When B migration along O-Si⁴⁺-O in amorphous SiO2 under +8.0% strain (model B, around site 30, Si-O-Si angles 128° and 138°) is calculated with PET-MAD (a learned potential), the energy change ΔE of the diffusion jump is -3.67 eV and the E_m is 1.45 eV.